Calculated properties

Within r²SCAN, hafnium cadmium boride (Hf₃CdB₄) (P6̄m2) is found to have a γ at τ_max of 6 % and a theoretical shear strength of the (001) planes in the a direction of 3.8 GPa.

titanium cadmium boride (Ti₃CdB₄) (P6̄m2) was studied in r²SCAN, where its γ at τ_max equals 4 % and its theoretical shear strength of the (001) planes in the a direction equals 2.0 GPa.